| Compound | Theory | Adsorption energy of the last-adsorbed oxygen atoms [eV] | Average E_ads of O [eV] |
|---|---|---|---|
| O/Ru(0001) at +2% strain after exposure to 30 L of O2 at 200 K | r2SCAN (VASP) | -2.15 | -2.66 |
| O/Rh(111) at -2% strain after exposure to 4.7 L of O2 at 450 K | BEEF-vdW (VASP, hop ceiling: 3) | -1.62 | -1.66 |